r²SCAN predicts that a Ga atom (bonded to 5 O at 1.85 to 2.03 Å) in gallium zinc oxide (amorphous, 1 Ga per 1 Zn) (melt-quench model no. 5, without defects) (remark: such values missed their lab check; a learned potential made the glass) has a quadrupole coupling C_Q of ⁷¹Ga of -15.0 MHz and a field-gradient asymmetry η of 0.36.
one-shot HSE06 on r²SCAN+rVV10 orbitals and geometries gives the 6-cation-layer free-standing (101̄0) slab of hexagonal wurtzite AlN (P63mc) (3×2 cell with bare faces: 1 In substituted for Al, 92 Å² cell, dopant layer = outermost cation layer) (remark: not checked against measurements) a solution energy (taking up wurtzite InN and giving off wurtzite AlN) of -0.070 eV per In.
r²SCAN predicts that Sn replacing In neighboring an O monovacancy (Sn_In–V_O) in bixbyite In₂O₃ [Ia3̄] (In site, CN = 6 (O), d_avg = 2.19 Å, M = 1 μB (q = +2), 0 μB (q = +1)) (remark: one charge is never the lowest (negative U); the pair isn't bound at some charges; such values missed their lab check) has a relaxation energy (charge +2, from the geometry of charge +1) of 0.70 eV, a Huang Rhys factor (charge +2, from the geometry of charge +1) of 31, an effective phonon energy (charge +2, along the +2/+1 configuration coordinate) of 17 meV and an effective phonon energy (charge +1, along the +2/+1 configuration coordinate) of 18 meV.
r²SCAN ΔSCF predicts that Sc on Hf's site next to interstitial H in monoclinic HfO2 [P21/c] (charge 0, atom: O with 1 H at 0.99 Å, 2 Hf at 2.16 to 2.24 Å and 1 Sc at 2.19 Å, 1.0 Å from the defect) (remark: such values missed their lab check) has a core-level O 1s binding-energy shift (relative to the same site in the perfect crystal) of 1.91 eV, a core-level O 1s binding-energy shift (relative to the mean over O's sites in the perfect crystal) of 1.67 eV, an initial-state part of the O 1s shift (relative to the same site in the perfect crystal) of 1.26 eV and a final-state (screening) part of the O 1s shift (relative to the same site in the perfect crystal) of 0.65 eV.
LAK ΔSCF on r²SCAN geometries gives a Ga atom (neighbours O at 1.82, 1.88 and 1.92 Å; H at 1.62 Å; nearest metal Ga at 3.09 Å; 1.62 Å from the defect) at an O vacancy holding two H (charge +2; as one H on metal and a hydroxyl; the missing O was bonded to 2 In and 1 Ga; nearest metals Ga at 1.7 Å, In at 2.3 Å, In at 2.9 Å, In at 3.3 Å and Zn at 3.4 Å) in amorphous In-Ga-Zn oxide (In:Ga:Zn = 3:1:1) (remark: not checked against measurements; a learned potential made the glass; includes a lasting rearrangement of the glass; without the cell's charged background, about 0.2 eV higher per unit of positive charge) a core-level Ga 2p binding-energy shift (relative to its element's mean in the defect-free film) of 0.68 eV.
LAK ΔSCF on r²SCAN geometries gives a Ga atom (neighbours O at 1.80, 1.83 and 1.91 Å; H at 1.68 Å; nearest metal Ga at 2.71 Å; 1.68 Å from the defect) at an O vacancy holding one H (charge +1; as H on metal; the missing O was bonded to 3 Ga; nearest metals Ga at 1.6 Å, Ga at 2.2 Å, Ga at 2.7 Å, Zn at 3.2 Å and Ga at 3.5 Å) in gallium zinc oxide (amorphous, 2 Ga per 1 Zn) (remark: not checked against measurements; a learned potential made the glass; without the cell's charged background, about 0.2 eV higher per unit of positive charge) a core-level Ga 2p binding-energy shift (relative to its element's mean in the defect-free film) of 0.35 eV.
HSE06 predicts that an interstitial Pt atom (Ptᵢ) in cubic BN [F4̄3m] (lowest-energy structure on the migration pathway) (remark: not checked against measurements) has a lowest principal value of the elastic dipole (positive if it expands the crystal) (charge 0) of 47.5 eV, a middle principal value of the elastic dipole (positive if it expands the crystal) (charge 0) of 49.9 eV and a highest principal value of the elastic dipole (positive if it expands the crystal) (charge 0) of 81.8 eV.
r²SCAN predicts that an O atom (bonded to 4 Zn at 1.90 to 1.98 Å) in gallium zinc oxide (amorphous, 1 Ga per 2 Zn) (melt-quench model no. 7, without defects) (remark: such values missed their lab check; a learned potential made the glass) has a quadrupole coupling C_Q of ¹⁷O of 1.87 MHz and a field-gradient asymmetry η of 0.65.
HSE06 predicts that B replacing Si neighboring O on the N site (B_Si–O_N) in sinoite (Si₂N₂O) (ground-state structure at each charge state q) (remark: the pair may not be bound; not checked against measurements) has a relaxation volume (charge -2, Fermi level at the valence band top) of 1.5 Å³, a relaxation volume (charge -2, Fermi level at the conduction band bottom) of -17.1 Å³, a slope of the formation energy with tensile biaxial strain in the (001) plane (charge -2, Fermi level at the valence band top) of -158 meV/% and a slope of the formation energy with tensile strain under uniaxial stress along [100] (charge -2, Fermi level at the valence band top) of -51 meV/%.
r²SCAN predicts that a Zn atom (bonded to 4 O; 3.32 Å from the defect) at an O vacancy holding one H (charge -1; as H on metal; the missing O was bonded to 2 In and 2 Zn; nearest metals Zn at 1.8 Å, Zn at 2.0 Å, In at 2.3 Å, In at 2.7 Å and Zn at 3.4 Å) in indium zinc oxide (amorphous, 1 In per 5 Zn) (remark: such values missed their lab check; a learned potential made the glass; it may ionize in a larger cell; metals trap two of the electrons, and in HSE06 such forms are almost never as stable as charge +1) has a quadrupole coupling C_Q of ⁶⁷Zn of 30.7 MHz and a field-gradient asymmetry η of 0.46.
r²SCAN+rVV10 predicts that a metal-ferroelectric-metal stack of (111)-oriented Pca2_1 Hf₀.₅Zr₀.₅O₂ and Pt(111) electrodes at zero bias (6 cation planes thick, ordered alloy, fcc Pt strained to fit the film, abrupt single-domain model, polarization counted from cubic fluorite, with Y in place of all the outermost cations and 1/2 O removed for each outermost cation at its top interface, polarized away from the top interface, at the interface that the polarization points away from) (remark: not checked against measurements; the film reconstructed here) has an areal density of contacts from the film's O to the electrode's Pt of 6.6 per nm², a shortest length of contacts from the film's O to the electrode's Pt of 2.01 Å, a mean length of contacts from the film's O to the electrode's Pt of 2.09 Å, an areal density of contacts from the film's Y to the electrode's Pt of 35.3 per nm², a shortest length of contacts from the film's Y to the electrode's Pt of 3.04 Å and a mean length of contacts from the film's Y to the electrode's Pt of 3.52 Å.
LDA on PBEsol geometries predicts that Ir₅₀Ti₅₀ in amorphous form (rapidly cooled from the liquid state) (remark: a learned potential made the glass) has a density of states at the Fermi level of 0.80 states/(eV atom).
optB86b-vdW on r²SCAN geometries gives Na replacing Si (Na_Si) in hexagonal NbSi₂ [P6₂22] (remark: not checked against measurements) a solution energy (against bulk Na and bulk Si) of 3.12 eV.
r²SCAN + T-matrix and Boltzmann transport gives an interstitial Al atom (Alᵢ) in zincblende InP (charge state +2, 1 unpaired electron, free-carrier scattering neglected, defect concentration 1 × 10²⁰ cm⁻³, T = 300 K, RTA) (remark: this method missed its lab check on dopants that give free carriers; the defect's scattering is probably a little low; leaves out scattering by the defect's spin or reorientation) a phonon frequency (below which 50% of the heat is carried) of 1.1 THz and a phonon mean free path (below which 50% of the heat is carried) of 700 nm.
PBEsol predicts that a single Pd adatom on Mo(100) (remark: the same calculation in r2SCAN+rVV10 missed its lab check on barriers) has a hopping diffusion barrier in the easiest direction of 0.758 eV.
HSE06 ΔSCF on r²SCAN geometries predicts that a Ga atom (with a share of the trapped electrons; neighbours O at 1.89, 1.93 and 1.96 Å; nearest metal In at 2.77 Å; 1.69 Å from the defect) at an O vacancy with one H 3.2 Å away (charge -1; as H on metal; the missing O was bonded to 3 In and 1 Ga; the metals nearest to the vacant site are Ga at 1.7 Å, In at 1.8 Å, In at 2.5 Å, Ga at 3.6 Å and Ga at 3.7 Å) in indium gallium oxide (amorphous, 1 In per 1 Ga) (remark: not checked against measurements; a learned potential made the glass; metals trap two of the electrons, and in HSE06 such forms are almost never as stable as charge +1; without the cell's charged background, about 0.2 eV higher per unit of positive charge) has a core-level Ga 2p binding-energy shift (relative to its element's mean in the defect-free film) of -0.48 eV.
LAK on r²SCAN geometries predicts that InP (F-43m) with Sb replacing 1.56% of the P atoms (3.1×10²⁰ cm⁻³) (non-SOC calculation, ordered array of charge-neutral dopants, undoped r2SCAN+rVV10 cell parameters) (remark: not checked against measurements) has a number of free carriers per dopant in the host's bands of 0.00.
r²SCAN+rVV10 predicts that the reaction O(g) → O(surface) on diamond(111), with one H on each top C atom, after adsorbing 2.3 O per nm² (0.88 nm² supercell) (remark: this method missed its lab check on metals) has a mean reaction energy (from zero up to this coverage) of -4.55 eV.
r²SCAN gives Ti substituting for Al at the coincidence interface of Al3Sc(111) with Ti(0001) (one solute per 0.87 nm² of interface, lattice-matched at 1:4 surface cells with a 0° twist, mismatch strain of -1.6% and -1.6% taken up by Ti) (remark: this method missed its lab check; an idealized interface, with no sites tried inside the Ti; the conductor would break within itself first) a Rice-Wang change in the work of separation per solute atom (negative if embrittling) (solute on the Al3Sc fracture surface) of 0.05 eV and a change in the work of separation per area (solute on the Al3Sc fracture surface) of 0.01 J/m².
rev-vdW-DF2 on r²SCAN+rVV10 geometries gives one Ar atom in silicon-rich amorphous SiN:H containing 13 at.% hydrogen (modeled as Si₅₂N₅₆H₁₆) (lowest-energy site in one cell, centered 2.47 Å from the nearest atom of the pristine glass, shortest contact Ar–H 2.62 Å) (remark: not checked against measurements; the glass is a bond-switching model) a solution energy (from the free gas, negative if bound) of 0.04 eV.
LC-ωPBE-D3(BJ)/SMD//B3LYP-D4 predicts that the wet chemical oxidation of the Si-Ge bond in SiGe (cluster model Si(GeH₃)(OH)₂-GeH₃) by HO₂⁻ in water (1 M etchant, +2 explicit H2O, multi-step oxidation) (remark: this method missed its lab check; the change with temperature is unreliable; rough, as its top isn't a saddle; ωB97M-V's barriers for Ge and SiGe are far above those from measured etch rates) has a log10 of the Eyring rate per bond in s⁻¹ (80 °C, 1 mol/L of etchant) of 5.2.
r²SCAN+rVV10 on rescaled rev-vdW-DF2 geometries gives inward diffusion of F at the Co/Si-terminated CoSi2(110) surface (the most weakly bound atom of an adsorbed layer of 4.9 F atoms/nm² (4 per cell), with the others left on the surface, from its most stable site on the surface to that up to 2.15 Å deep) (remark: not checked against measurements) an overall barrier (without zero-point energy) of 4.33 eV.
PBE0-D3(BJ)//ωB97X-D3(BJ) gives the gas-phase ion-pair formation e⁻ + Cu(Me-amd)2 → Cu(Me-amd)⁺ + Me-amd⁻ + e⁻ (Me-amd: N,N'-dimethylacetamidinato) (remark: not checked against measurements) a thermochemical threshold energy at 0 K of 8.06 eV.
HSE06 on r²SCAN geometries predicts that an O atom (bonded to 3 In and 1 Zn; 3.00 Å from the defect) at interstitial H (charge -1; as H on metal; nearest metals In at 1.8 Å, In at 1.9 Å, Zn at 2.2 Å, Zn at 3.5 Å and In at 3.5 Å) in indium zinc oxide (amorphous, 5 In per 1 Zn) (remark: such values missed their lab check; a learned potential made the glass; usually not the lowest form at this charge; the sign means little, as η is near 1) has a quadrupole coupling C_Q of ¹⁷O of -1.42 MHz.
HSE06 ΔSCF on r²SCAN geometries predicts that a Ga atom (neighbours O at 1.82, 1.86 and 1.92 Å; H at 1.57 Å; nearest metal Ga at 3.06 Å; 1.57 Å from the defect) at an O vacancy holding one H (charge -1; as H on metal; the missing O was bonded to 1 In and 2 Ga; nearest metals Ga at 1.8 Å, In at 2.1 Å, Ga at 2.4 Å, In at 3.0 Å and Ga at 3.6 Å) in indium gallium oxide (amorphous, 1 In per 2 Ga) (remark: not checked against measurements; a learned potential made the glass; it may ionize in a larger cell; metals trap two of the electrons, and in HSE06 such forms are almost never as stable as charge +1; without the cell's charged background, about 0.2 eV higher per unit of positive charge) has a core-level Ga 2p binding-energy shift (relative to its element's mean in the defect-free film) of -0.23 eV.
r²SCAN-D4//ωB97X-D3(BJ) gives gaseous GaCl2(iPr-amd) (name: dichloro(N,N'-diisopropylacetamidinato)gallium) (remark: not checked against measurements) a vertical ionization energy of 8.04 eV, an adiabatic ionization energy of 7.73 eV, an adiabatic electron affinity of 0.41 eV and an anion vertical detachment energy of 2.18 eV.
detailed balance with unit sticking on optB88-vdW//rev-vdW-DF2 predicts that cyclo[C(CH₃)(SiCl₃)CHCHCHCH](ads) on HfSi(210) (Si-terminated, axis convention b < c < a) (remark: the same calculation in rev-vdW-DF2 missed its lab check on binding energies) has a log10 of the desorption rate constant in s⁻¹ (200 °C) of 6.2, a log10 of the desorption rate constant in s⁻¹ (300 °C) of 8.4 and a log10 of the desorption rate constant in s⁻¹ (400 °C) of 9.9.
HISS predicts that P replacing Si neighboring a Si monovacancy (P_Si–V_Si) in 4H-SiC [P6₃mc] (h and k Si sites, moment 2 μB for q = +1 and 3 μB for q = 0, metastable structure for q = +1) (remark: the same atoms are lower as another defect; may be a broken-symmetry spin state; the spin is unsure; such barriers missed their lab check, and real ones can be far lower) has a classical capture barrier from the configuration-coordinate curves (hole capture at charge 0) of 0.39 eV and a Marcus capture barrier (hole capture at charge 0) of 0.48 eV.
HSE06 gives Ca replacing Al (Ca_Al) in sapphire (Al₂O₃) (charge +2, spin 3/2, about C3 symmetry, nucleus: O with 3 Al at 1.87 to 1.95 Å, 1 O at 2.14 Å and 1 Ca at 2.16 Å, 2.14 Å from the atom with the most spin, mean of 3 alike) (remark: the ground state is unsure) a net p spin on the atom (in its PAW sphere) of 0.382 electrons.
rev-vdW-DF2 predicts that the reaction CCCHCC* → CCCCC* + H* on Al/Co-terminated CoAl(110) precovered with 3.3 I per nm² (0.91 nm² cell) (remark: not checked against measurements) has a reaction energy (each species adsorbed separately) of 0.63 eV.
r²SCAN molecular dynamics predicts that one impact of a neutral 50 eV Ar atom on bare Si0.5Ge0.5(100), with buckled dimers (p(2×2)) (incident along the normal, aimed at a point 0.1 Å from the middle of the widest gap between the top atoms, on a line that passes 0.51 Å from Ge 2.9 Å below the top and 1.52 Å from Ge 4.3 Å below the top, slab at 0 K, depths below the host's highest atom, negative above it) (remark: one trajectory, not a mean) has a gain in potential energy (at 28.8 fs) of 28.95 eV, a gain in potential energy (at 53.6 fs) of 13.93 eV, a gain in potential energy (at 85.5 fs) of 20.57 eV, a gain in potential energy (at 115.4 fs) of 22.57 eV, a gain in potential energy (at 144.4 fs) of 24.91 eV and a gain in potential energy (at 184.8 fs) of 21.73 eV.
r²SCAN+rVV10 predicts that the reaction Si-OH + H2S → Si-SH + H2O of one molecule with one Si-OH bond in SiO₂ glass with six Si atoms per OH group (represented by Si₃₆O₇₅H₆) (at one 1.62 Å bond picked as typical, with the attacked Si bonded to 4 O, and the leaving O to 1 H and 1 Si at an angle of 114° to the bond, in the product) (remark: the glass is a bond-switching model) has a distance from the attacked Si to the molecule's S of 2.11 Å.